Simulation summary

IrCo2 intermetallic (P-3m1, No. 164), +1.2% [0001] uniaxial strain by r2SCAN (remark: not the ground state) -> electronic DOS in a window of about ±0.2 eV centered on the Fermi energy 1.009 states/eV per atom, average electron speed at the Fermi level 3.686 10⁵ m/s, spin polarization ratio near the Fermi energy -58.17 %, maximum spin magnetic moment on a single atom 2.035 μ_B